{"formula": "amorphous HfO2 with 6.7 OH per 100 Å² of surface", "case": "reaction [C5H7O2]* + HfCp2Me2 → Me* + [C5H7O2]Hf(C5H5)2Me* (HfCp2Me2 = bis(cyclopentadienyl)dimethylhafnium) at a full inhibitor layer of acetylacetone (enol) (bound by Hacac + OH* → C5H7O2* + H2O; 3.3 per nm²), slab cell with a surface area of 1.19 nm²", "xc": "optB88-vdW//r2SCAN+rVV10", "remark": "not checked against measurements; a higher saddle may lie on the way; an unconfirmed saddle; one patch of a glass that a learned potential made", "transition-state energy relative to the separated reactants [eV]": 0.91, "barrier height measured from the adsorbed state [eV]": 1.75}
{"formula": "diamond cubic Si", "sg": "Fd-3m, cubic", "case": "substitutional Au (Au_Si), defects of charge +1 at 1 × 10²⁰ cm⁻³, no scattering by free electrons or holes", "xc": "r2SCAN + T-matrix and Boltzmann transport", "remark": "this method missed its lab check on dopants that give free carriers; rough, as its electronic state depends on the k-points; rough, as an atom is too loosely held to be harmonic; sensitive to a small gap between the defect's levels", "lattice thermal conductivity (T = 300 K, boundary mean free path Λb = 20 nm) [W/(m·K)]": 11.6, "lattice thermal conductivity (T = 300 K, boundary mean free path Λb = 100 nm) [W/(m·K)]": 19.0, "lattice thermal conductivity (T = 300 K, boundary mean free path Λb = 1000 nm) [W/(m·K)]": 23.2}
{"formula": "one H atom captured in an O vacancy in a-InGaZnO_x (In:Ga:Zn = 2:1:1)", "case": "Fermi level at Ec, μ referenced to ½E[O2] and ½E[H2]", "xc": "r2SCAN", "remark": "a learned potential made the glass; not checked against measurements; some of its traps are shallow in r2SCAN, and may ionise in a larger cell", "standard deviation of the site-dependent formation energy for the charge state q = -1 [eV]": 0.49}
{"formula": "gaseous In(SiH3)2⁺", "case": "singlet, cation of: bis(silyl)indium", "xc": "ωB97X-D3(BJ)", "net Hirshfeld charge on the In atom [e]": 0.68, "Hirshfeld charge on each silyl ligand [e]": 0.16}
{"formula": "one Hf atom on free-standing graphene with a four-atom vacancy (one C plus its three nearest neighbours removed) whose 6 rim atoms each carry one H", "case": "as-landed position, N_sheet = 74 with PBC", "xc": "r2SCAN+rVV10", "work function on the adatom side of the sheet [eV]": 3.90}
{"formula": "Ge(100)-(2×1), with one OH and one H on each dimer, and every OH on the same side of the row", "case": "band of the Ge-H stretch of GeH bonded to three Ge (4 modes per cell), 1.3 nm² cell", "xc": "PBEsol", "remark": "not checked against measurements; rough, from few k-points", "infrared intensity per cell, sum of the two in-plane polarizations [km/mol]": 150}
{"formula": "amorphous InGaZnO4", "case": "O atom (bonded to 1 In, 1 Ga and 2 Zn; 2.76 Å from the defect) at an O vacancy (charge 0; the missing O was bonded to 2 In and 2 Ga; nearest metals In at 1.6 Å, Ga at 2.0 Å, Ga at 2.4 Å, In at 2.6 Å and Zn at 2.9 Å)", "xc": "LAK on r2SCAN geometries", "remark": "such values missed their lab check; a learned potential made the glass", "¹⁷O C_Q [MHz]": -1.69}
{"formula": "gas-phase reaction IrF6 + SiH4 → IrHF5 + SiH3F", "xc": "ωB97M-V//PBE0-D3(BJ)", "remark": "not checked against measurements", "ΔrH(298 K) [kJ mol⁻¹]": -135.5, "ΔG_rxn at 298 K and 1 bar [kJ mol⁻¹]": -148, "ΔG_rxn at 500 K and 1 bar [kJ mol⁻¹]": -156, "ΔG_rxn at 700 K and 1 bar [kJ mol⁻¹]": -164}
{"formula": "single gas-phase pair of neutral Ti and Ru atoms", "case": "lowest-energy state found, with respect to the isolated atoms", "xc": "scalar-relativistic LDA", "remark": "not checked against measurements", "interaction energy at a separation of 1.2 Å [eV]": 25.75, "interaction energy at a separation of 1.3 Å [eV]": 10.34, "interaction energy at a separation of 1.4 Å [eV]": 1.153, "interaction energy at a separation of 1.5 Å [eV]": -4.077, "interaction energy at a separation of 1.6 Å [eV]": -6.832}
{"formula": "gaseous SiF(NCO)", "case": "name: fluoro(isocyanato)silicon", "xc": "ωB97X-D3(BJ)", "net Hirshfeld charge on the Si atom [e]": 0.40, "net Hirshfeld charge on the F atom [e]": -0.20, "Hirshfeld charge on the isocyanato ligand [e]": -0.20}
{"formula": "Ge:Hf0.5Zr0.5O2, monoclinic P21/c, with Ge on 6.25% of cation sites and uncompensated V_O on 3.12% of O sites", "case": "zero stress, one Hf15Zr15Ge2O62 special quasirandom structure (SQS)", "xc": "r2SCAN", "remark": "not checked against measurements", "relative energy (polar Pca2_1 phase = 0) [meV per formula unit]": -31.6}
{"formula": "conversion of cyclo[CH2CH2CH2CH2CHCH]* to cyclo[CH2CH2CH2CHCHCH]* + H* over Si-terminated t-MoSi2(112) (t = tetragonal)", "xc": "RPBE//rev-vdW-DF2", "remark": "not checked against measurements", "reaction energy E_rxn, non-interacting separate adsorbates [eV]": -0.06}
{"formula": "Sn on Ta's site in amorphous Cu50Ta50", "case": "mean over sites", "xc": "r2SCAN", "remark": "a learned potential made the glass", "Bader partial charge of tin [e]": -0.35, "volume of the Bader basin of Sn [Å^3]": 19.8, "magnetic moment per Sn atom [μB]": 0.0, "NN distance around Sn [Å]": 2.58}
{"formula": "single gas-phase pair of neutral C and Re atoms", "case": "lowest electronic state found, interaction energy divided by the bare nuclear Coulomb repulsion", "xc": "scalar-relativistic r2SCAN", "remark": "not checked against measurements; lacks spin-orbit coupling, which matters here", "screening function Φ(R = 1.4 Å)": -0.000611, "screening function Φ(R = 1.5 Å)": -0.00115}
{"formula": "single gas-phase pair of neutral Ca and La atoms", "case": "lowest electronic state identified", "xc": "scalar-relativistic r2SCAN", "HOMO eigenvalue at an interatomic distance of 0.25 Å [eV]": -5.05, "HOMO eigenvalue at an interatomic distance of 0.3 Å [eV]": -4.28, "HOMO eigenvalue at an interatomic distance of 0.35 Å [eV]": -4.93, "HOMO eigenvalue at an interatomic distance of 0.4 Å [eV]": -4.63, "HOMO eigenvalue at an interatomic distance of 0.45 Å [eV]": -3.63, "HOMO eigenvalue at an interatomic distance of 0.5 Å [eV]": -3.08}
{"formula": "HCl on the siloxane-terminated α-quartz SiO2(0001) surface", "case": "non-dissociative adsorption, θ = 0.70 nm⁻²", "xc": "RPA+rSE@PBEsol//r2SCAN+rVV10", "remark": "not checked against measurements", "E_ads (negative for stable adsorption) [eV]": -0.19}
{"formula": "cubic SrTiO3", "sg": "Pm-3m, cubic", "case": "C substitutional on O (C_O)", "xc": "r2SCAN with HSE06 band edges", "remark": "the host's gap is unsure", "ε(4+/2-) − Ev [eV]": 2.59, "Ec − ε(4+/2-) [eV]": 0.74}
{"formula": "gaseous SiCl2(SH)", "case": "name: dichloro(sulfanyl)silicon", "xc": "ωB97X-D3(BJ)", "silicon–chlorine distance (centre to ligand) [Å]": 2.044, "internuclear separation R(Si–S) [Å]": 2.118, "chlorine–silicon–chlorine angle [degrees]": 109, "minimum bond angle θ(Cl–Si–S) [degrees]": 105, "∠(Cl–Si–S)_max [degrees]": 112}
{"formula": "gas-phase ion-pair formation e⁻ + GaMe2(CH2tBu) → GaMe(CH2tBu)⁺ + CH3⁻ + e⁻", "xc": "ωB97M-V//ωB97X-D3(BJ)", "remark": "not checked against measurements", "thermodynamic threshold energy at 0 K [eV]": 8.75}
{"formula": "amorphous oxide with a metal composition of In:Ga:Zn = 4:2:3", "case": "O atom (of a hydroxyl; neighbours Zn at 1.98 Å (which has 4 O), Zn at 2.05 Å (4 O), Zn at 2.06 Å (4 O); H at 0.989 Å; 0.99 Å from the defect) at interstitial H (charge +1; as a hydroxyl; nearest metals Zn at 2.3 Å, Zn at 2.4 Å, Zn at 2.8 Å, In at 2.9 Å and Zn at 2.9 Å)", "xc": "r2SCAN", "remark": "such values missed their lab check; a learned potential made the glass", "¹⁷O C_Q [MHz]": -5.25, "ηQ": 0.68}
{"formula": "WSi2", "sg": "I4/mmm", "case": "C11b structure, in tension along [110], other stresses relaxed", "xc": "r2SCAN", "remark": "past the first instability in r2SCAN", "lowest phonon frequency at 12.5% tensile strain (small-supercell wavevectors, translational modes excluded, negative if imaginary) [THz]": -2.53, "lowest phonon frequency at 15% tensile strain (small-supercell wavevectors, translational modes excluded, negative if imaginary) [THz]": -4.15, "lowest phonon frequency at 17.5% tensile strain (small-supercell wavevectors, translational modes excluded, negative if imaginary) [THz]": -5.14}
{"formula": "surface reaction CHCHCHCHCH* + O* ⟶ CHCHCHCHC* + OH* on the Rh(111) slab", "xc": "harmonic transition-state theory on r2SCAN+rVV10//rev-vdW-DF2", "remark": "the same calculation in rev-vdW-DF2 missed its lab check on barriers; the slab's lower magnetic state isn't used", "lg(kf/s⁻¹) at 200 °C, site-normalised, unit coverages": 0.1, "lg(kf/s⁻¹) at 300 °C, site-normalised, unit coverages": 2.4, "lg(kf/s⁻¹) at 400 °C, site-normalised, unit coverages": 4.1, "300 °C reverse rate constant per site at unit coverages, log10(k/s⁻¹)": 1.8}
{"formula": "surface reaction CH3N(CH2)CH2CH(CH3)O* + O* ⟶ CH3N(CH)CH2CH(CH3)O* + OH* on the Ni(111) slab", "xc": "r2SCAN+rVV10//rev-vdW-DF2", "remark": "not checked against measurements", "reaction energy E_rxn, non-interacting separate adsorbates [eV]": 0.02}
{"formula": "isolated Cu adatom on Cu(111) with 0.25 ML of Sb substituted into the surface layer", "xc": "transition-state theory on RPBE with r2SCAN+rVV10's prefactor", "remark": "not checked against measurements; the added element's arrangement is assumed", "surface-diffusion hop rate per path, lowest-barrier direction, 25 °C [s⁻¹]": 3.4e+08, "surface-diffusion hop rate per path, lowest-barrier direction, 100 °C [s⁻¹]": 1.9e+09, "surface-diffusion hop rate per path, lowest-barrier direction, 250 °C [s⁻¹]": 1.4e+10, "surface-diffusion hop rate per path, lowest-barrier direction, 400 °C [s⁻¹]": 4.2e+10}
{"formula": "Hf0.5Zr0.5O2 in the tetragonal P42/nmc structure with Nb replacing 6.25% of the cations and N replacing 3.12% of the anions", "case": "zero stress, one Hf15Zr15Nb2O62N2 special quasirandom structure (SQS)", "xc": "HSE06 on r2SCAN+rVV10 geometries", "remark": "the same calculation in r2SCAN+rVV10 missed its lab check", "relative energy (polar Pca2_1 phase = 0) [meV per formula unit]": 43.5}
{"formula": "Heusler Ni2TaAl", "case": "r2SCAN lattice parameters and atomic positions", "xc": "HSE06 + Boltzmann transport with a constant mean free path", "remark": "not checked against measurements; the lattice has imaginary phonons at 295 K in one or more functionals", "relative resistivity change in a transverse magnetic field (orbital effect, averaged over three axes, B times mean free path of 100 T nm) [%]": 0.66, "relative resistivity change in a transverse magnetic field (orbital effect, averaged over three axes, B times mean free path of 1000 T nm) [%]": 38, "orbital Δρ∥/ρ0 averaged over three axes at Bℓ = 100 T·nm [%]": 0.24, "orbital Δρ∥/ρ0 averaged over three axes at Bℓ = 1000 T·nm [%]": 4.3}
{"formula": "cubic InP", "sg": "F-43m, cubic", "case": "P vacancy neighboring the In vacancy (V_P–V_In), charge -1, spin 1/2, about C3v symmetry, nucleus: In with 3 P at 2.53 to 2.54 Å, with the most spin, mean of 3 alike", "xc": "HSE06", "remark": "this charge is never the stable one; the isotropic part lacks core polarization", "¹¹⁵In isotropic hyperfine constant [MHz]": 320, "axial hyperfine parameter b for indium-115 (with A∥ = a + 2b) [MHz]": 52.7}
{"formula": "CH3C(O)CHC(CH2)O(a) → CH3CCHC(CH2)O(a) + O(a) on NiSi(111)-Ni/Si", "xc": "rev-vdW-DF2", "remark": "this method missed its lab check; the barrier may be far too high, as the path may not begin at the reactant's lowest pose", "activation energy (Ea) relative to the adsorbed reactant state [eV]": 0.74}
{"formula": "splitting of a free NiO2 molecule into neutral NiO and O fragments", "xc": "CCSD(T)//ωB97X-D3(BJ)", "remark": "not checked against measurements; a ground state's spin is unsure", "BDE at 0 K [eV]": 2.66}
{"formula": "gas-phase dissociative electron attachment e⁻ + Mo(NtBu)2(NH2)2 → Mo(NtBu)(NH2)2⁻ + NtBu", "xc": "PBE0-D3(BJ)//ωB97X-D3(BJ)", "remark": "not checked against measurements", "thermodynamic threshold energy at 0 K [eV]": 4.15}
{"formula": "bare cubic TaN(100), distorted", "case": "reaction H2 → H* + H* (with one H going to the surface's N), 1.54 nm² cell", "xc": "r2SCAN+rVV10", "remark": "this method missed its lab check on barriers; a structure isn't fully relaxed; the ideal slab's distortion is peculiar to this cell", "barrier height measured from the adsorbed state [eV]": 0.59, "transition-state energy relative to the separated reactants [eV]": 0.40}
{"formula": "the gas-phase dissociative ionization e⁻ + InH2Et → InH2 + C2H5⁺ + 2 e⁻", "xc": "B2GP-PLYP-D3(BJ)//ωB97X-D3(BJ)", "remark": "not checked against measurements", "thermodynamic threshold energy at 0 K [eV]": 10.57}